Crystal, Space group, System, Functional, Remark, Result
"acac loss from adsorbed MoO2(acac), giving MoO2* + acac*, on Mo(110)", -, acac: acetylacetonate, rev-vdW-DF2, this method puts whole depositions too far uphill, reaction energy at infinite separation of the adsorbed species -0.36 eV
anosovite-type tritantalum pentanitride, -, "B at the N position, at the 4c position, 4 × Ta at ⟨d⟩ = 2.14 Å", HSE06, an unsure finite-size correction, ε(6+/5+) − E_v 1.32 eV; E_c − ε(6+/5+) 0.96 eV
rutile GeO2, P42/mnm, "Y on Ge's site, charge -1, no free-carrier scattering, 1e20 defects/cm³, averaged over directions", r²SCAN + T-matrix and Boltzmann transport, "this method missed its lab check on dopants that give free carriers; the defect's scattering is probably a little low; rough, as an atom is too loosely held to be harmonic", lattice contribution to the thermal conductivity at 200 K 61.9 W m⁻¹ K⁻¹; lattice contribution to the thermal conductivity at 400 K 30.0 W m⁻¹ K⁻¹; lattice contribution to the thermal conductivity at 600 K 20.0 W m⁻¹ K⁻¹
one F atom replacing one O atom in amorphous In-Zn oxide (In:Zn atomic ratio 2:1), -, "E_F − E_CBM = 0, vs. ½F2 and ½O2", HSE06, "a learned potential made the glass; not checked against measurements; only 8 of 16 sites gave a value; the sites that gave a value needn't be typical; some sites trap no further electrons; some of its traps are shallow in r2SCAN, and may ionise in a larger cell", "std. dev. of formation energy over sites, q = -1 0.59 eV"
aqueous-phase H2O2 oxidation of the Si-H bond in Si(OH)2F-H, -, "3 more waters included explicitly, 1 mol dm⁻³ etchant, oxidation proceeds stepwise", r²SCAN-D4/SMD//B3LYP-D4, this method missed its lab check; the change with temperature is unreliable, per-bond log10 TST rate (rate in s⁻¹) for 1 M etchant at T = 80 °C 2.4
the reaction Si2Cl6* → 2 SiCl3* on Ni-terminated δ-Ni2Si(100) (axes b < a < c), -, -, RPBE//rev-vdW-DF2, "only an estimate, as no saddle converged; the reactant is unbound in this method, so this means little", "E_TS − E_IS, with the adsorbed reactant as initial state 0.57 eV"
4H-carborundum, -, "Ga at the Si position neighboring the C vacancy, on the hexagonal site of Si and the quasi-cubic site of C, magnetic moment 1 μB at charge 0 and 0 μB at charge -1, metastable configuration at charge 0", r²SCAN, a lower electronic state was found; such values missed their lab check, FWHM at 0 K of the luminescence from hole capture by a centre of charge -1 0.39 eV
amorphous indium gallium zinc oxide with an atomic ratio of In:Ga:Zn = 1:3:2, -, "O atom (of a hydroxyl; neighbours Ga at 1.85 Å (which has 4 O), Zn at 2.12 Å (5 O); H at 0.968 Å; 0.97 Å from the defect) at interstitial H (charge +1; as a hydroxyl; nearest metals Ga at 2.4 Å, Zn at 2.5 Å, Zn at 2.8 Å, Zn at 2.9 Å and Zn at 2.9 Å)", r²SCAN with half a core hole, such values missed their lab check; a learned potential made the glass, O K-edge onset energy relative to that of the same atom in the defect-free cell 2.09 eV; O K-edge absorption centroid shift relative to the same atom without the defect 1.17 eV
one N atom replacing one O atom in amorphous In-Zn oxide (In:Zn atomic ratio 5:1), -, "O site with Zn–O = 1.90 Å and In–O = 2.09, 2.22 Å before defect formation", HSE06, "a learned potential made the glass; not checked against measurements, and a related check on crystals missed; a single hole may be bound too weakly; one site in one model", correlation energy U including structural relaxation 0.21 eV
"Ni at the Cu(111)‖3C-SiC(111) coincidence interface, SiC being Si-terminated", -, "Γ = 1/0.72 atoms/nm², 13:9 interface supercell, twisted by 13.9°, SiC lattice strained -1.4% and -1.4%", r²SCAN, "this method missed its lab check; an idealized interface, with no sites tried inside the SiC; the conductor would break within itself first", "Rice-Wang change in cleavage work per impurity atom (negative when embrittling), impurity left on the Cu side of the cleaved interface 0.21 eV; ΔW_sep per unit area, solute staying with the Cu slab on separation 0.05 J/m²"
gas-phase reaction Al(CH3CH(CH3)O)I2 → Al(CH3)I2 + CH3CHO, -, -, transition-state theory on ωB97M(2)//PBE0-D3(BJ) with Lindemann falloff, the same calculation in ωB97M-V missed its lab check on main-group rates; the saddle lies below the separated products, "log10 k(T, p) in s⁻¹ for T = 300 °C, p = 100 Pa, bath gas N2 -0.9"
"wz-AlN with B on 16.7% of all cation sites, added plane by plane to adjacent (0001) layers", -, Al40B8N48 cell at its equilibrium lattice parameters, HSE06, this method missed its lab check, calculated VBM–CBM gap (counting any defect levels) 4.63 eV
hcp Ru(10-10) surface with a single S adatom per surface supercell, -, "termination with d₁₂ = 0.78 Å as cut, surface area per cell 92 Å²", r²SCAN, not checked against measurements, fraction of reflected electrons with conserved in-plane wavevector 0.76; fraction of electrons reflected into a different band 0.55
gas-phase dissociative electron attachment e⁻ + AcOnBu → CH3CH2CH2CH2OCO⁻ + CH3, -, parent molecule: butyl acetate, B2GP-PLYP-D3(BJ)//ωB97X-D3(BJ), not checked against measurements, "E_th (thermochemical, 0 K) 2.63 eV"
subsurface oxygen occupying an interstitial position in Al-terminated theta-CuAl2(001), -, "9.6 O/nm² adlayer (7 per cell), weakest-bound atom placed in its most stable position at most 2.15 Å beneath the surface, all others adsorbed", rev-vdW-DF2, "the layer reconstructs the surface, and other reconstructions may be lower; a host atom moved far off its site", "O local vibrational mode (LVM) frequency, lowest of three, host frozen 240 cm^-1; middle of the three vibrational frequencies of O (host atoms fixed) 453 cm^-1; frozen-host frequency of the hardest of the three vibrational modes of the oxygen atom 588 cm^-1"
"zinc-blende-type Zn0.67Mg0.33O alloyed with Y, with cation-site fractions of 4.17% Y and 2.08% compensating vacancies", -, "relaxed lattice parameters and positions (zero stress), one Zn29Mg16Y2O48 SQS, no configurational averaging", PBEsol, not checked against measurements, a-axis lattice parameter 4.572 Å
CsCl-type LuPd, -, "orientation-averaged, single crystal, diffuse surface scattering (p = 0)", r²SCAN + a Boltzmann size-effect model, not checked against measurements; its bulk resistivity comes from a calculation that missed its lab check, square-wire resistivity at 295 K and 5 nm linewidth 25.2 micro-ohm cm; square-wire resistivity at 295 K and 10 nm linewidth 16.2 micro-ohm cm; square-wire resistivity at 295 K and 20 nm linewidth 11.8 micro-ohm cm; square-wire resistivity at 295 K and 50 nm linewidth 9.23 micro-ohm cm
gas-phase dissociative ionization e⁻ + Cu(acac)(C2H4) → Cu(acac) + C2H4⁺ + 2 e⁻, -, acac: acetylacetonato, B2GP-PLYP-D3(BJ)//ωB97X-D3(BJ), not checked against measurements, "E_th (thermochemical, 0 K) 11.99 eV"
polar o-Hf0.5Zr0.5O2 with 12.5% of the cations replaced by Ce, -, "(111) film, biaxial strain ε = -2%, one quasi-random cation arrangement in a Hf14Zr14Ce4O64 cell", r²SCAN+rVV10, -, volume per cation 33.80 Å^3; mean polar off-site displacement of the anion sublattice from fluorite 0.271 Å; mean of the two in-plane normal stresses (positive in tension) -7.4 GPa
otherwise H-terminated Si(001)-(2×1) with rebonded SB steps, -, "reaction CH3* + H* → CH4(g) (recombinative desorption) at the two atoms of the upper terrace's last dimer (Si-CH3 and Ge-H), surface cell area 4.73 nm²", HSE06-D3(BJ)//r²SCAN+rVV10 with a CCSD(T) cluster correction, r2SCAN+rVV10 missed its lab check on barriers, activation barrier 2.76 eV; backward barrier from the adsorbed products 1.38 eV
YPt2, Fd-3m, r2SCAN structure, PBEsol, -, G/A (ballistic) across (001) 0.429 ×10¹⁵ S/m²; G/A (ballistic) across (110) 0.445 ×10¹⁵ S/m²; G/A (ballistic) across (111) 0.454 ×10¹⁵ S/m²
monoclinic gallia, -, "W at the Ga position, octahedral Ga site, +3 charge state, free-carrier scattering neglected, defect concentration 1×10²⁰ cm⁻³", HSE06 (partly with r²SCAN force constants) + T-matrix and Boltzmann transport, the same calculation in r2SCAN missed its lab check on dopants that give free carriers; the defect's scattering is probably a little low; the change in the bonds probably reaches beyond the atoms calculated; the longest shear waves are probably too slow, mode-averaged phonon-defect scattering rate at 1 THz with only the interatomic force constants (IFCs) perturbed 53 ns⁻¹
SiI2 adsorbed on Si-terminated Mo3Si(110), -, -, rev-vdW-DF2, "some starts fell apart, so it may be short-lived", closest I(ads)–Mo(surf) contact 2.88 Å; shortest adsorbate-surface Si-Si bond length 2.33 Å; closest Si(ads)–Mo(surf) contact 2.56 Å; d(I–Si) in the adsorbate 2.86 Å
the I2 stacking fault on (0001) in a random wurtzite Ga0.917In0.083N alloy, -, without segregation, r²SCAN, this method missed its lab check, fault energy 53.0 mJ/m²